Calculated properties

Crystal  Symmetry  System  Functional  Defect formation enthalpy ΔHf [eV]
ZrCo2Si2  I4/mmm  neutral Zr vacancy, Zr-rich  r2SCAN  4.4
CdZnSe2 (cadmium zinc selenide)  P-4m2, #115  neutral vacant Se site (Va(Se)), Se-rich  r²SCAN+rVV10  3.0
α-SrSiO3  C2/c  neutral Si vacancy, site 4e at 0 0.83 0.25, Si-rich  r2SCAN  11.8
BaFe2P2 (barium iron phosphide)  I4/mmm, #139  neutral vacant Ba site (Va(Ba)), Ba-rich  r2SCAN  3.2
Gd2Si2O7  P2_1/c, #14  neutral vacant O site (Va(O)), site 4e at 0.41 0.72 0.47, O-rich  r2SCAN  5.7
SrSi6N8  Imm2  neutral Si vacancy, site 4d at 0 0.37 0.49, Si-rich  r2SCAN  8.2
rock-salt TaC  Fm-3m, #225  neutral vacant C site (Va(C)), C-rich  r2SCAN  0.7
gray As  -  neutral vacancy (Va(As)), As-rich  r²SCAN+rVV10  1.3
dehydrated dioptase (CuSiO3)  -  neutral vacant O site (Va(O)), site 18f at 0.02 0.72 0.43, O-rich  r2SCAN  4.5
AgIn3P2Se2  P-4m2  neutral Ag vacancy, Ag-rich  r²SCAN+rVV10  0.6
Tm2Ni12P7 (thulium nickel phosphide)  P-6, #174  neutral vacant Ni site (Va(Ni)), site 3k at 0.54 0.12 0.5, Ni-rich  r2SCAN  0.6
Sc6CN2  C2/m, #12  neutral vacant N site (Va(N)), N-rich  r2SCAN  5.0
Fe2V4O13 (iron vanadium oxide)  P2_1/c, #14  neutral vacant O site (Va(O)), site 4e at 0.14 0.14 0.41, O-rich  r²SCAN+U  3.1
SrCaGe  Pnma  neutral Ca vacancy, Ca-rich  r2SCAN  2.6
Ti3Cu3O (titanium copper oxide)  Fd-3m, #227  neutral vacant Cu site (Va(Cu)), site 16c at 0 0 0, Cu-rich  r2SCAN  1.5
GeSiS3  P2_1/c, #14  neutral vacant S site (Va(S)), site 4e at 0.05 0.66 0.9, S-rich  r²SCAN+rVV10  2.2
CeCo4B4-type YRh4B4  -  neutral vacant Y site (Va(Y)), Y-rich  r2SCAN  4.3
TaVO4 (tantalum vanadium oxide)  P2/c, #13  neutral vacant O site (Va(O)), site 4g at 0.22 0.12 0.58, O-rich  r²SCAN+U  6.2
AgNO3  R3c, #161  neutral vacant O site (Va(O)), O-rich  r2SCAN  1.2
scheelite-type BaWO4  I4_1/a, #88  neutral vacant W site (Va(W)), W-rich  r2SCAN  13.3
CeMg2Si2-type BaPd2As2  -  neutral vacant Pd site (Va(Pd)), Pd-rich  r2SCAN  0.9
WAl12 intermetallic  Im-3, #204  neutral vacant W site (Va(W)), W-rich  r2SCAN  2.1
Fe3Al2Ge (iron aluminum germanide)  P6_3/mmc, #194  neutral vacant Fe site (Va(Fe)), Fe-rich  r2SCAN  1.3
Ba3SiI2  Fddd  neutral I vacancy, site 16g at 0.12 0.12 0.38, I-rich  r²SCAN+rVV10  3.8
SiB3  Imma  neutral B vacancy, site 8h at 0 0.07 0.28, B-rich  r2SCAN  3.3
BaSr3Ti4O12 (barium strontium titanium oxide)  P4/mmm, #123  neutral vacant Sr site (Va(Sr)), site 2g at 0 0 0.25, Sr-rich  r2SCAN  9.3
AlTiN2 (aluminum titanium nitride)  P4/mmm, #123  neutral vacant Al site (Va(Al)), Al-rich  r2SCAN  -0.8
CuMgF5  C2/c  neutral Cu vacancy, Cu-rich  r2SCAN  8.8
NbSn2 intermetallic  Fddd, #70  neutral vacant Nb site (Va(Nb)), Nb-rich  r2SCAN  1.2
skutterudite SrRu4Sb12  -  neutral vacant Sr site (Va(Sr)), Sr-rich  r2SCAN  3.8
InGa7N8 (indium gallium nitride)  Cm, #8  neutral vacant In site (Va(In)), In-rich  r2SCAN  5.8
orthorhombic ZnAs  -  neutral vacant Zn site (Va(Zn)), Zn-rich  r2SCAN  1.1